When B diffusion along the coincidence interface of Ru(0001) with β-Si3N4(0001) (25:3 coincidence cell, rotation angle 30°, Si₃N₄ strained by 2.6% and 2.6%) is calculated with GGA-PBEsol (remark: the same calculation in r2SCAN missed its lab check; an idealized interface), the migration barrier of the interstitial B (along [2-1-10]) is 1.95 eV and the migration barrier of the interstitial B (along [01-10]) is 1.95 eV.
We ran GGA-PBEsol on boron diffusion in the Ru lattice (remark: the same calculation in r2SCAN missed its lab check) and found that its migration barrier of the interstitial B is 1.81 eV.